Simulation summary

1. TaCoO4 (P2/c): r2SCAN+U formation energy -2.31 eV/atom
2. Bi6Y5Sr (C2/m): r2SCAN+rVV10 plasma frequency 2.74 eV, rms Fermi velocity 6.67 ×10⁵ m/s, resistivity times mean free path 45.6 ×10⁻¹⁶ Ω m², lowest plasma frequency 2.71 eV, highest plasma frequency 2.76 eV, resistivity times mean free path along best axis 45.2 ×10⁻¹⁶ Ω m²
3. ZnIr3Ru2 (P4/mmm): r2SCAN states at Fermi level with spin-orbit coupling 0.64 per eV per atom, cohesive energy with spin-orbit coupling 5.57 eV/atom
4. SnGa2In (Pmmn): r2SCAN colour CIELAB (L*) 95, colour CIELAB (a*) 0.00, colour CIELAB (b*) 0.00, colour CIELAB (C*) 0.00
5. Bi2Y2O7 (Fd-3m): r2SCAN plasma frequency 1.30 eV, rms Fermi velocity 1.24 ×10⁵ m/s, resistivity times mean free path 38.8 ×10⁻¹⁶ Ω m², spin polarisation of current 28 %
6. ordered KLi2Sb0.5P0.5 (Pmm2): r2SCAN hole mass (along a) 0.20 m_e, hole mass (along b) 1.1 m_e, hole mass (along c) 13 m_e
7. Al2PdNi2 (P4/mbm): r2SCAN formation energy -0.58 eV/atom
8. Zn4Pd5La2 (Fmmm): r2SCAN calculated band gap 0.00 eV